GaInZnO4 [No. 160], antimony on the zinc site, ordered configuration, +2 charge state, spin moment 1 μ_B; GGA-PBEsol (remark: its small supercell probably lowers the symmetry); d(Sb–O) for the 3 closest O atoms: 2.01 Å; spring constant along the Sb–O axis for each of the 3 nearest O atoms: 12.8 eV/Å²; distance between Sb and its 4th closest O neighbour: 2.02 Å; k_stretch(Sb–O) for the 4th nearest O: 10.0 eV/Å²; distance between Sb and its 5th closest O neighbour: 2.26 Å; k_stretch(Sb–O) for the 5th nearest O: 0.3 eV/Å²